Simulation summary

Fe$_{3}$CoNi$_{6}$ (P2$_{1}$/m, no. 11) by hybrid DFT (HSE06) -> density of states within about 0.4 eV of the Fermi level 0.265 states/eV per atom, spin polarisation near the Fermi level -21.60 %, largest spin moment on one atom 3.386 μB
W$_{6}$IrAl (Pm$\bar{3}$, no. 200) by SCAN -> density of states within about 0.4 eV of the Fermi level 0.721 states/eV per atom
Au$_{7}$Ag$_{5}$ (C2/m, no. 12), neutral silver vacancy (next to 2 Ag and 10 Au), 36-atom cell by DFT (r2SCAN) -> density of states within about 0.4 eV of the Fermi level 0.252 states/eV per atom
hcp Al, substitutional mercury atom, 1 in 48 by DFT (r2SCAN) -> density of states within about 0.4 eV of the Fermi level 0.397 states/eV per atom
CaSn$_{4}$Se$_{6}$ (Cmm2, no. 35) by PBEsol+D3 -> density of states within about 0.4 eV of the Fermi level 0.460 states/eV per atom
Zr$_{2}$TiMo$_{3}$N$_{6}$ (P312, no. 149), neutral zirconium vacancy (site 2 of 2), 36-atom cell by OFR2 -> density of states within about 0.4 eV of the Fermi level 0.397 states/eV per atom
CoRhZnB (P2$_{1}$, no. 4) by DFT (r2SCAN) -> density of states within about 0.4 eV of the Fermi level 0.561 states/eV per atom, energy of mixing from Rh2ZnB and Co2ZnB in the Cmcm structure 41.50 meV/atom
NbMnRu$_{2}$ (P4/mmm, no. 123), rhenium at the manganese position, 1 in 8 by DFT (r2SCAN) -> density of states within about 0.4 eV of the Fermi level 0.543 states/eV per atom, spin polarisation near the Fermi level 28.25 %, net spin moment of the cell 28.94 μB, largest spin moment on one atom 3.698 μB